Computed values

trirutile VTa2O6, Se atom occupying an O lattice site (site 2 of 2), sublattice concentration 1/24 by r2SCAN+rVV10 (remark: not the ground state) → net spin moment of the cell 12 μB, largest spin moment on one atom 2.283 μB
In2Rb4S5 (P-1, #2), N atom occupying a S lattice site (site 3 of 5), 5% N doping by PBEsol → net spin moment of the cell 1 μB, largest spin moment on one atom 0.719 μB
Zn4Cd2S5Se (Pm, #6), Bi atom occupying a Cd lattice site (next to 4 S), sublattice concentration 1/4 by r2SCAN+D4 → net spin moment of the cell 1 μB, largest spin moment on one atom 0.283 μB
Ag2LiRbBr4 (I222, #23), Cd atom occupying an Ag lattice site, sublattice concentration 1/8 by r2SCAN+D3(BJ)-ATM → net spin moment of the cell 1 μB, largest spin moment on one atom 0.277 μB
Sn4VS3Se7 (P3m1, #156), Sb atom occupying a Sn lattice site (site 2 of 4), sublattice concentration 1/12 by r2SCAN+D3(BJ) (remark: doubtful: the cells may differ in a second way, such as a distortion that only some of them made, so their differences needn't come from the stated change) → net spin moment of the cell 3.123 μB
GdCo3Ga2 (P6/mmm), neutral Gd vacancy (6-fold site), 36-atom cell by PBEsol (remark: doubtful) → net spin moment of the cell 43.36 μB
KPO2F2 (Pnma, #62), Ge atom occupying a P lattice site, sublattice concentration 1/4 by r2SCAN → net spin moment of the cell 1 μB, largest spin moment on one atom 0.442 μB
Ag2BeSiSe4 (I-4, #82), Mn atom occupying an Ag lattice site (site 1 of 2), 25% Mn doping by PBEsol+U (remark: doubtful: the moment doesn't fit the electron count, so bands are partly filled on this k-mesh) → net spin moment of the cell 4.292 μB, largest spin moment on one atom 4.460 μB
K2NiF4-type Ca2SiO4 (I4/mmm, #139), K atom occupying a Ca lattice site, sublattice concentration 1/10 by r2SCAN (remark: doubtful: the moment doesn't fit the electron count, so bands are partly filled on this k-mesh) → net spin moment of the cell 0.703 μB, largest spin moment on one atom 0.056 μB
Co3CuAu5In6 (Cm), close pair by PBEsol (remark: doubtful) → net spin moment of the cell 5.043 μB
γ-WO3, Y atom occupying a W lattice site (site 2 of 2), sublattice concentration 1/8 by PBEsol → net spin moment of the cell 3 μB, largest spin moment on one atom 0.397 μB
stannite SnCdAg2S4, Bi atom occupying a S lattice site, sublattice concentration 1/16 by r2SCAN+D3(BJ) (remark: doubtful) → net spin moment of the cell 0.333 μB, largest spin moment on one atom 0.100 μB
In3N2P (Cc, #9), Ge atom occupying a P lattice site, sublattice concentration 1/6 by PBEsol (remark: doubtful) → net spin moment of the cell 0.398 μB, largest spin moment on one atom 0.089 μB
scheelite-type MoBaO4 (I41/a, #88), Ru atom occupying a Mo lattice site, sublattice concentration 1/8 by r2SCAN → net spin moment of the cell 2 μB, largest spin moment on one atom 0.925 μB
Mo4SSe2Te5 (P3m1), neutral F interstitial, 36-atom cell by r2SCAN (remark: doubtful) → net spin moment of the cell 0.370 μB, largest spin moment on one atom 0.096 μB
wolframite-type MoNiO4, Si atom occupying an O lattice site (next to 2 Mo and 1 Ni), sublattice concentration 1/32 by PBEsol (remark: not the ground state) → net spin moment of the cell 10 μB, largest spin moment on one atom 1.364 μB
V4MgO10 (Amm2, #38), Cr atom occupying a vanadium lattice site (8-fold site), 12.5% Cr doping by HSE06 → net spin moment of the cell 5 μB, largest spin moment on one atom 0.955 μB
VTi2ZrS8 (P-1, #2), neutral S vacancy (site 3 of 4), supercell size: 36 atoms by HISS → net spin moment of the cell 5 μB, largest spin moment on one atom 1.806 μB
rhombohedral perovskite AlBiO3, vanadium atom occupying an Al lattice site, 25% V doping by LDA → net spin moment of the cell 2 μB, largest spin moment on one atom 1.692 μB
NbTaSc2O8 (Immm, #71), N atom occupying an O lattice site (next to 2 Sc and 1 Ta), 12.5% N doping by LDA → net spin moment of the cell 1 μB, largest spin moment on one atom 0.571 μB
FrSbO3 (R-3, #148), N atom occupying an O lattice site, sublattice concentration 1/18 by r2SCAN (remark: doubtful: the cell isn't fully relaxed) → net spin moment of the cell 1 μB, largest spin moment on one atom 0.777 μB
Nb2O5 (C2/m), Cr substituting for Nb, 1 in 8 by PBEsol → net spin moment of the cell 1 μB, largest spin moment on one atom 0.719 μB
TiMnO4 (Cccm), neutral Ti-on-Mn antisite, 36-atom cell by MS1 → net spin moment of the cell 15 μB, largest spin moment on one atom 2.695 μB
In4Se3S (Pmm2, #25), Ge atom occupying an In lattice site (site 4 of 4), sublattice concentration 1/16 by r2SCAN+D3(BJ)-ATM (remark: doubtful: the moment doesn't fit the electron count, so bands are partly filled on this k-mesh) → net spin moment of the cell 0.558 μB, largest spin moment on one atom 0.086 μB
Ni4CoY2Ge3 (P-4m2, #115), As atom occupying a Ge lattice site (5-fold site), sublattice concentration 1/9 by BEEF-vdW (remark: doubtful) → net spin moment of the cell 6.417 μB
RbHS (P21/m, #11), neutral H vacancy, supercell size: 36 atoms by r2SCAN → net spin moment of the cell 0.999 μB
MnSc2TeO8 (Cmmm, #65), neutral Mn on the Sc site, supercell size: 24 atoms by LDA+U → net spin moment of the cell 10 μB, largest spin moment on one atom 3.634 μB
CuFeSe2 (P-42m), neutral Ar interstitial, 32-atom cell by HSE06 → net spin moment of the cell 0.000 μB, largest spin moment on one atom 3.589 μB
spinel GeCu2O4 (I41/amd, #141), Mo atom occupying a Cu lattice site, sublattice concentration 1/8 by GAM (remark: doubtful: the moment doesn't fit the electron count, so bands are partly filled on this k-mesh) → net spin moment of the cell 2.013 μB, largest spin moment on one atom 1.980 μB
PbCoO6At (P312, #149), neutral interstitial F atom, supercell size: 27 atoms by r2SCAN+rVV10 → net spin moment of the cell 1 μB, largest spin moment on one atom 0.241 μB
AgAlTe2 (I-42d), Lu substituting for Ag, 1 in 10 by AM05 (remark: doubtful: the moment doesn't fit the electron count, so bands are partly filled on this k-mesh) → net spin moment of the cell 0.799 μB, largest spin moment on one atom 0.226 μB
KTeOF3 (P21, #4), In atom occupying a Te lattice site, 25% In doping by r2SCAN → net spin moment of the cell 1 μB, largest spin moment on one atom 0.757 μB